cubic Sr4P2Te (space group Fd-3m); r²SCAN+rVV10; highest phonon frequency: 280 cm-1; mean phonon frequency: 134 cm-1; Debye temperature of the mean phonon frequency: 258 K; widest phonon gap: 14 cm-1; zero point energy: 25.0 meV/atom; isochoric specific heat at 298 K: 0.310 J/(g K)
Pr2Ta2O7Cl2 (space group C2/m), at 300 K; DFT-r2SCAN; lattice thermal conductivity within one 100 nm grain (a): 2.9 W/(m K); lattice thermal conductivity within one 100 nm grain (b): 8.5 W/(m K); lattice thermal conductivity within one 100 nm grain (c): 2.8 W/(m K)
langasite-type CTAS, mobile electrons; HSE06 + spin-orbit coupling; Seebeck coefficient at 900 K (doping 1e+18 per cm³): -792 μV/K; Seebeck coefficient at 900 K (doping 1e+19 per cm³): -593 μV/K; Seebeck coefficient at 900 K (doping 1e+20 per cm³): -394 μV/K; Seebeck coefficient at 900 K (doping 1e+21 per cm³): -190 μV/K
monoclinic CdAg2SiTeS3 (space group Cm), mobile electrons; r²SCAN + spin-orbit coupling; highest power factor over relaxation time (with a coefficient of at least 100 microvolt per K, 900 K): 8.7 ×10¹⁰ W/(m K² s)